Simulation summary

Q: What does hybrid DFT (HSE06) give for a film, in (001) orientation, of TiPSe (film thickness ~12 Å, plane indexed on the ordered lattice)?
A: The computed VBM–CBM gap is 0.00 eV.

Task: estimate the DFT (r2SCAN) result for Sc4Rh3Cu [P4/mmm].
Answer: computed VBM–CBM gap 0.00 eV